First-principles data

## dissociation of adsorbed H2 into 2 adsorbed H atoms on Mo(110) at a F precoverage of 10.7 nm⁻², 1.12 nm² surface supercell
harmonic transition-state theory on r2SCAN+rVV10//rev-vdW-DF2 results
remark: the same calculation in rev-vdW-DF2 missed its lab check on clean surfaces' barriers; the layer has a lower arrangement that the search missed
log10 of the reverse rate constant in s⁻¹ at 300 °C, per site at unit coverages: 4.5
log10 γ (reaction probability per gas-phase collision with the surface, no blocking by the layer, 300 °C): -0.6

## MoSi2(10-11) surface reaction MoOI4* → MoOI3* + I* (hexagonal crystal structure, Si-terminated slab)
harmonic transition-state theory on r2SCAN+rVV10//rev-vdW-DF2 results
remark: the same calculation in rev-vdW-DF2 missed its lab check on barriers; the surface itself rearranges; the saddle has no imaginary mode on a rigid slab; the saddle is mainly another motion than the bond's breaking; further bonds break past the saddle
log10 of the reverse rate constant in s⁻¹ at 300 °C, per site at unit coverages: 1.5

## the reaction SiH3N(C(CH3)(NCH3))(CH3)* → SiH2N(C(CH3)(NCH3))(CH3)* + H* on Ru(10-11)
harmonic transition-state theory on rev-vdW-DF2 results
remark: this method missed its lab check on barriers; it probably has a faster way to split; no saddle, as the path falls straight to the products; a reactant or product has no intact minimum
log10 of the reverse rate constant in s⁻¹ at 300 °C, per site at unit coverages: 6.3

## the reaction SiBr3Cl* → SiBr2Cl* + Br* on Si/Ti-terminated C54-TiSi2(131) (axes a < b < c)
harmonic transition-state theory on optB88-vdW//rev-vdW-DF2 results
remark: the same calculation in rev-vdW-DF2 missed its lab check on barriers; it probably has a faster way to split; no saddle, as the path falls straight to the products; a reactant or product has no intact minimum
log10 of the reverse rate constant in s⁻¹ at 300 °C, per site at unit coverages: -9.7